Simulation summary

ωB97X-D3(BJ) run on gaseous SbH2(iPr)⁻, doublet, anion of: dihydrido(isopropyl)antimony (remark: the ion is at best metastable) finished: Hirshfeld partial charge on antimony = -0.31 e, min. Hirshfeld charge, single terminal H on central Sb = -0.18 e, most positive Hirshfeld partial charge on a single terminal H at the Sb centre = -0.11 e, total Hirshfeld charge of the CH(CH₃)₂ moiety = -0.40 e, Hirshfeld atomic spin population of antimony = 0.54, min ρ_spin(terminal H on central Sb, Hirshfeld) = 0.02
ωB97X-D3(BJ) run on gaseous SbCl2(SMe)⁺, doublet, cation of: dichloro(methanethiolato)antimony finished: Hirshfeld partial charge on antimony = 0.63 e, Hirshfeld charge q(Cl) per atom = -0.06 e, Hirshfeld charge on the methanethiolato ligand = 0.49 e, Hirshfeld atomic spin population of antimony = 0.01, lowest Hirshfeld spin population among the chlorine atoms = 0.00, highest Hirshfeld spin population among the chlorine atoms = 0.03
ωB97X-D3(BJ) run on gaseous Sb(CF3)3⁺, doublet, cation of: tris(trifluoromethyl)antimony finished: Hirshfeld partial charge on antimony = 0.61 e, Hirshfeld charge on each trifluoromethyl ligand = 0.13 e, Hirshfeld atomic spin population of antimony = 0.65, Hirshfeld spin population on each trifluoromethyl ligand = 0.12
ωB97X-D3(BJ) run on gaseous Sb(SiMe3)⁻, doublet, anion of: (trimethylsilyl)antimony finished: Hirshfeld partial charge on antimony = -0.64 e, Hirshfeld charge on the trimethylsilyl ligand = -0.37 e, Hirshfeld atomic spin population of antimony = 0.88, Hirshfeld spin population on the trimethylsilyl ligand = 0.12
ωB97X-D3(BJ) run on gaseous SbEtCl2, name: dichloro(ethyl)antimony finished: Hirshfeld partial charge on antimony = 0.43 e, sum of Hirshfeld atomic charges over the CH2CH3 ligand = -0.07 e, Hirshfeld charge q(Cl) per atom = -0.18 e
ωB97X-D3(BJ) run on gaseous Sb(vinyl)⁻, doublet, anion of: vinylantimony finished: Hirshfeld partial charge on antimony = -0.59 e, Hirshfeld charge on the vinyl group = -0.41 e, Hirshfeld atomic spin population of antimony = 0.93, net spin population on the vinyl moiety from Hirshfeld partitioning = 0.07
ωB97X-D3(BJ) run on gaseous Sb(SH)2, name: bis(sulfanyl)antimony finished: Hirshfeld partial charge on antimony = 0.20 e, net charge on each mercapto group from Hirshfeld population analysis = -0.10 e, Hirshfeld atomic spin population of antimony = 0.79, Hirshfeld spin population on each sulfanyl ligand = 0.11
ωB97X-D3(BJ) run on gaseous SbCl2(SH)⁻, doublet, anion of: dichloro(sulfanyl)antimony finished: Hirshfeld partial charge on antimony = 0.14 e, least positive Hirshfeld partial charge among the chlorine atoms = -0.48 e, highest Hirshfeld charge on any Cl atom = -0.45 e, Hirshfeld charge q(SH) = -0.21 e, Hirshfeld atomic spin population of antimony = 0.81, lowest Hirshfeld spin population among the chlorine atoms = 0.04
ωB97X-D3(BJ) run on gaseous Sb(vinyl)Cl2⁺, doublet, cation of: dichloro(vinyl)antimony finished: Hirshfeld partial charge on antimony = 0.73 e, Hirshfeld charge on the vinyl group = 0.23 e, Hirshfeld charge q(Cl) per atom = 0.02 e, Hirshfeld atomic spin population of antimony = 0.50, net spin population on the vinyl moiety from Hirshfeld partitioning = 0.25, Hirshfeld spin population ρ_spin of each Cl = 0.13
ωB97X-D3(BJ) run on gaseous SbBr2(NH2), name: amidodibromoantimony finished: Hirshfeld partial charge on antimony = 0.45 e, least positive Hirshfeld partial charge among the bromine atoms = -0.20 e, highest Hirshfeld charge on any Br atom = -0.15 e, Hirshfeld fragment charge of the amide (NH2) ligand = -0.10 e
ωB97X-D3(BJ) run on gaseous Sb(SiMe3)3, name: tris(trimethylsilyl)antimony finished: Hirshfeld partial charge on antimony = -0.11 e, Hirshfeld charge on each trimethylsilyl ligand = 0.04 e
ωB97X-D3(BJ) run on gaseous SbCl2Br⁺, doublet, cation of: bromodichloroantimony finished: Hirshfeld partial charge on antimony = 0.72 e, Hirshfeld charge q(Cl) per atom = 0.06 e, Hirshfeld partial charge on bromine = 0.16 e, Hirshfeld atomic spin population of antimony = 0.43, Hirshfeld spin population ρ_spin of each Cl = 0.16, Hirshfeld atomic spin population of bromine = 0.24
ωB97X-D3(BJ) run on gaseous SbCl2(NHMe)⁻, doublet, anion of: dichloro(methylamido)antimony finished: Hirshfeld partial charge on antimony = 0.18 e, least positive Hirshfeld partial charge among the chlorine atoms = -0.49 e, highest Hirshfeld charge on any Cl atom = -0.43 e, Hirshfeld charge on the methylamido ligand = -0.26 e, Hirshfeld atomic spin population of antimony = 0.79, Hirshfeld spin population ρ_spin of each Cl = 0.04
ωB97X-D3(BJ) run on gaseous SbClBr2⁺, doublet, cation of: dibromochloroantimony finished: Hirshfeld partial charge on antimony = 0.67 e, Hirshfeld partial charge on chlorine = -0.03 e, Hirshfeld charge q(Br) per atom = 0.18 e, Hirshfeld atomic spin population of antimony = 0.00, Hirshfeld atomic spin population of chlorine = -0.01, Hirshfeld spin population ρ_spin of each Br = 0.50